{"formula": "AlCa₂O₆Ta", "sg": "C2/m", "xc": "DFT-r2SCAN", "energy separation ΔE to the next valence band [eV]": 0.21}
{"formula": "C₂LaO₆Rb", "sg": "C2/c", "xc": "DFT-r2SCAN", "energy separation ΔE to the next valence band [eV]": 0.17}
{"formula": "C7H10FO7PS", "sg": "P-1", "xc": "r2SCAN+rVV10", "energy separation ΔE to the next valence band [eV]": 0.04}
{"formula": "CsKMo₃O₁₀", "sg": "P1̄", "xc": "DFT-r2SCAN", "energy separation ΔE to the next valence band [eV]": 0.00}
{"formula": "Br₆MgNaSc", "sg": "P3̄1c", "xc": "r2SCAN+rVV10", "energy separation ΔE to the next valence band [eV]": 0.01}
{"formula": "ordered RbAsSe₁.₅S₀.₅", "sg": "P1", "xc": "r2SCAN+rVV10", "energy separation ΔE to the next valence band [eV]": 0.22}
{"formula": "C₂₂H₁₈N₄O₆", "sg": "P1̄", "xc": "r2SCAN+rVV10", "energy separation ΔE to the next valence band [eV]": 0.07}
{"formula": "BaIInO₆", "sg": "P312", "xc": "DFT-r2SCAN", "energy separation ΔE to the next valence band [eV]": 0.00}
{"formula": "C₆H₁₀N₈O₈Zn₃", "sg": "P2₁/c", "xc": "r2SCAN+rVV10", "energy separation ΔE to the next valence band [eV]": 0.00}
{"formula": "C₁₀H₁₉N₂O₅P", "sg": "P1̄", "xc": "r2SCAN+rVV10", "energy separation ΔE to the next valence band [eV]": 0.02}
{"formula": "Ba₂CrN₃", "sg": "P1̄", "xc": "DFT-r2SCAN", "energy separation ΔE to the next valence band [eV]": 1.13}
{"formula": "O₄PmRb₂Tb", "sg": "P2/m", "xc": "DFT-r2SCAN", "energy separation ΔE to the next valence band [eV]": 0.00}